First-principles data

Task: estimate the ωB97M-V//r²SCAN+rVV10 result for the reaction Ru(PhEt)(Et-chd·H)* + H2 → RuH(PhEt)(Et-chd·H)* + H* (with that H on an atom that held the fragment) on OH-terminated amorphous HfO2 (6.7 groups/nm²) bearing O-Ru(PhEt)(Et-chd·H)* formed from Ru(PhEt)(Et-chd) and O-H* (surface cell area 1.19 nm²) (remark: not checked against measurements; one patch of a glass that a learned potential made; the precursor's own reaction is doubtful).
Answer: reaction energy from the separated reactants to the adsorbed products 1.23 eV

Task: estimate the optB88-vdW//r²SCAN+rVV10 result for the reaction 2 C8H17S* → C16H34S* + S* at a full inhibitor layer of 1-octanethiol (bound by OctSH → C8H17S* + ½ H2; 5.6 per nm²) on clean TiN(100) (surface cell area 1.78 nm²) (remark: r2SCAN+rVV10 missed its lab check on layers' densities and losses; a higher saddle may lie on the way).
Answer: barrier height 1.75 eV

Q: What does transition-state theory on ωB97M-V//r²SCAN+rVV10 give for the reaction O-H* + HfCl4 → O-HfCl3* + HCl on dried amorphous SiO2 with 1.4 × 10¹⁴ free OH/cm² and strained, exposed surface Si (1.45 nm² supercell, gas pressure 10 Pa) (remark: r2SCAN+rVV10 missed its lab check on sticking probabilities; a lower path may exist; one patch of a glass that a learned potential made; the slab has a lower form; with estimated vibrations)?
A: The log10 of the surface reaction rate constant relative to the adsorbed state, k in s⁻¹, T = 250 °C is 3.5.